According to r2SCAN meta-GGA, an O atom (bonded to 1 In, 1 Ga and 1 Zn; 3.58 Å from the defect) at interstitial H (charge +1; as a hydroxyl; nearest metals In at 2.6 Å, In at 2.6 Å, Ga at 2.8 Å, Zn at 3.4 Å and In at 3.5 Å) in amorphous InGaZnO4 of low density (4.75 g/cm³) (remark: such values missed their lab check; a learned potential made the glass) has a quadrupole coupling C_Q of ¹⁷O of 5.83 MHz and a field-gradient asymmetry η of 0.12.